Calculated properties

Task: estimate the GGA-PBEsol result for a (001)-oriented surface of tetragonal Au₂Y [I4/mmm, tetragonal] (film 17.9 angstroms in thickness).
Answer: surface formation energy 1.44 J m-2